Simulation summary

According to r2SCAN meta-GGA, Sc2BiSb (space group P4/mmm) has a formation energy of -1.0 eV per atom.
At the r2SCAN meta-GGA level, O₂Pb (space group Pnnm, #58) shows a formation energy of -0.9 eV per atom. As measured, O2Pb (P42/mnm) has a formation enthalpy of -66.1 kcal/mol (298 K).